Calculated properties

Pt8Ge [I4/mmm] / r2SCAN / lattice parameter a 8.290 Å / unit-cell parameter c 3.983 Å / mass per unit volume 19.82 g/cm³ / average distance from each atom to its closest neighbor 2.724 Å / shortest nearest-neighbor distance 2.716 Å
MnSrTeO6 [P312] / r2SCAN / lattice parameter a 5.078 Å / unit-cell parameter c 5.420 Å
rubidium manganese fluoride (Rb2MnF5) [P4/mmm], substitutional Ni impurity at the Mn site, 1 of 4 replaced / r2SCAN (remark: doubtful) / lattice parameter a 6.110 Å / change in cell volume per atom -0.079 %
Sr3Bi2Se6 [R-3m], As substituting for Bi, 1 in 6 / r2SCAN+D3(BJ) / lattice parameter a 4.276 Å / unit-cell parameter c 61.40 Å / average distance from the dopant site to its 6 nearest neighbors 2.898 Å / change in cell volume per atom -0.942 %
barium arsenide (Ba5As2) [P-1] / r2SCAN / lattice parameter a 7.725 Å / cell length b 8.782 Å / unit-cell parameter c 9.711 Å
wurtzite-derived Mg2PN3, substitutional Au impurity at the P site, 1 of 6 replaced / r2SCAN / lattice parameter a 9.861 Å / cell length b 5.618 Å / unit-cell parameter c 4.861 Å / average distance from the dopant site to its 4 nearest neighbors 2.018 Å / change in cell volume per atom 4.688 %
Ge3Si3N8 [P3], Sn substituting for Ge (site 1 of 2), 1 in 6 / r2SCAN / lattice parameter a 8.037 Å / unit-cell parameter c 5.852 Å / average distance from the dopant site to its 4 nearest neighbors 1.997 Å / change in cell volume per atom 2.518 %
lanthanum niobium oxide (La2NbO5) [I4/m], substitutional Fe impurity at the Nb site, 1 of 4 replaced / HSE06 / lattice parameter a 8.917 Å / unit-cell parameter c 6.088 Å / average distance from the dopant site to its 4 nearest neighbors 1.801 Å / change in cell volume per atom -2.483 %
yttrium scandium selenide (YSc6Se8) [I4/mmm], substitutional Cl impurity at the Se site (6-fold site), 1 of 16 replaced / r2SCAN / lattice parameter a 7.742 Å / unit-cell parameter c 10.96 Å / average distance from the dopant site to its 6 nearest neighbors 2.916 Å / change in cell volume per atom 0.455 %
LaBaNO [R3m] / HSE06 / lattice parameter a 3.795 Å / unit-cell parameter c 19.03 Å / mass per unit volume 6.426 g/cm³ / average distance from each atom to its closest neighbor 2.602 Å / shortest nearest-neighbor distance 2.487 Å
rhombohedral Sb2Te3 [R-3m], Hg substituting for Sb, 1 in 14 / r2SCAN+rVV10 / lattice parameter a 4.281 Å / unit-cell parameter c 31.09 Å / average distance from the dopant site to its 6 nearest neighbors 3.340 Å / change in cell volume per atom -0.088 %
intermetallic Ru7Rh2Pt5 [P3m1] / r2SCAN / lattice parameter a 2.726 Å / unit-cell parameter c 30.95 Å
gallium aluminum antimonide (Ga2AlSb3) [P31m], substitutional Te impurity at the Sb site (next to 4 Ga), 1 of 18 replaced / r2SCAN / lattice parameter a 7.540 Å / unit-cell parameter c 7.137 Å / average distance from the dopant site to its 4 nearest neighbors 2.768 Å / change in cell volume per atom 0.843 %
gallium aluminum phosphide (Ga3AlP4) [I212121], substitutional N impurity at the P site (next to 1 Al and 3 Ga), 1 of 16 replaced / r2SCAN / lattice parameter a 5.404 Å / cell length b 5.405 Å / unit-cell parameter c 21.50 Å / average distance from the dopant site to its 4 nearest neighbors 2.045 Å / change in cell volume per atom -3.490 %
W3Si5C8 [Pm], substitutional N impurity at the C site (site 6 of 8), 1 of 16 replaced / r2SCAN / lattice parameter a 5.634 Å / cell length b 3.070 Å / unit-cell parameter c 10.47 Å / average distance from the dopant site to its 4 nearest neighbors 1.968 Å / change in cell volume per atom -0.457 %
hafnium titanium nitride (HfTi5N6) [P4/mmm], substitutional O impurity at the N site (site 3 of 4), 1 of 24 replaced / r2SCAN / lattice parameter a 3.041 Å / unit-cell parameter c 12.90 Å / average distance from the dopant site to its 6 nearest neighbors 2.233 Å / change in cell volume per atom 0.209 %
orthorhombic lanthanum disulfide, substitutional Cl impurity at the S site (site 2 of 3), 1 of 32 replaced / r2SCAN / lattice parameter a 8.197 Å / cell length b 16.54 Å / unit-cell parameter c 4.123 Å / d_avg (doped site to nearest atom) 2.960 Å / change in cell volume per atom -0.200 %
W3VS7Se [P3m1] / r2SCAN+D3(BJ) / lattice parameter a 3.185 Å / unit-cell parameter c 24.74 Å
tungsten titanium molybdenum silicide (W2TiMoSi4) [Pmm2], substitutional Zr impurity at the W site (site 3 of 4), 1 of 8 replaced / r2SCAN / lattice parameter a 3.147 Å / cell length b 7.556 Å / unit-cell parameter c 10.04 Å / average distance from the dopant site to its 6 nearest neighbors 2.693 Å / change in cell volume per atom 0.990 %
lutetium orthovanadate (LuVO4) [C2/c], substitutional Pt impurity at the Lu site, 1 of 4 replaced / HSE06 / lattice parameter a 4.952 Å / unit-cell parameter c 11.12 Å / average distance from the dopant site to its 8 nearest neighbors 2.358 Å / change in cell volume per atom -0.247 %
HP-clinoenstatite magnesium metasilicate, substitutional Ag impurity at the Si site, 1 of 8 replaced / HSE06 / lattice parameter a 9.586 Å / cell length b 8.885 Å / unit-cell parameter c 5.067 Å / average distance from the dopant site to its 4 nearest neighbors 2.044 Å / change in cell volume per atom 3.209 %
Ti2VSi2 [P4/mbm], Ge substituting for Si, 1 in 12 / r2SCAN / lattice parameter a 6.459 Å / unit-cell parameter c 3.483 Å / average distance from the dopant site to its 9 nearest neighbors 2.577 Å / change in cell volume per atom 0.479 %
ZrHfCS [P-3m1] / r2SCAN / lattice parameter a 3.403 Å / unit-cell parameter c 12.11 Å
potassium strontium tin bromide (K2SrSnBr6) [R3], substitutional Te impurity at the Br site (site 2 of 2), with 8.33% tellurium / r2SCAN / lattice parameter a 8.069 Å / unit-cell parameter c 20.23 Å / average distance from the dopant site to its 4 nearest neighbors 3.265 Å / change in cell volume per atom 0.203 %
Y4SiPTe2 [P2/m], substitutional In impurity at the Si site, 1 of 4 replaced / r2SCAN / lattice parameter a 7.289 Å / cell length b 4.199 Å / unit-cell parameter c 7.477 Å / average distance from the dopant site to its 6 nearest neighbors 2.966 Å / change in cell volume per atom 1.204 %
D03-ordered triiron aluminide, substitutional Ga impurity at the Fe site (next to 8 Fe), with 4.17% gallium / r2SCAN / lattice parameter a 5.795 Å / average distance from the dopant site to its 8 nearest neighbors 2.489 Å / change in cell volume per atom 0.342 %
VCu3Se2Te2 [Cmm2], substitutional Bi impurity at the Te site, 1 of 8 replaced / r2SCAN / lattice parameter a 8.014 Å / cell length b 8.253 Å / unit-cell parameter c 5.749 Å / average distance from the dopant site to its 4 nearest neighbors 2.653 Å / change in cell volume per atom 0.205 %
intermetallic La2Zn5Al3 [C222], substitutional Ge impurity at the Al site (5-fold site), 1 of 9 replaced / r2SCAN / lattice parameter a 6.119 Å / cell length b 6.116 Å / unit-cell parameter c 10.60 Å / average distance from the dopant site to its 5 nearest neighbors 2.614 Å / change in cell volume per atom -0.385 %
Hf2MnRh, (110) film, about 9 Å thick / PBEsol / lattice parameter a 4.487 Å / cell length b 6.346 Å / average distance from each atom to its closest neighbor 2.693 Å / height difference Δz between the highest and lowest atoms 6.811 Å
hafnium titanium carbide (Hf5TiC6) [P4/mmm], substitutional Zr impurity at the Hf site (site 3 of 3), 1 of 20 replaced / r2SCAN / lattice parameter a 3.257 Å / unit-cell parameter c 13.77 Å / average distance from the dopant site to its 6 nearest neighbors 2.309 Å / change in cell volume per atom 0.203 %
intermetallic HfIrPtNi [Pmmm], substitutional Fe impurity at the Pt site, 1 of 8 replaced / r2SCAN / lattice parameter a 3.824 Å / cell length b 3.864 Å / unit-cell parameter c 3.987 Å / average distance from the dopant site to its 12 nearest neighbors 2.729 Å / change in cell volume per atom -0.507 %
1T-titanium(IV) sulfide, substitutional La impurity at the Ti site, 1 of 9 replaced / r2SCAN+D3(BJ) / lattice parameter a 3.489 Å / average distance from the dopant site to its 6 nearest neighbors 2.861 Å / change in cell volume per atom 3.262 %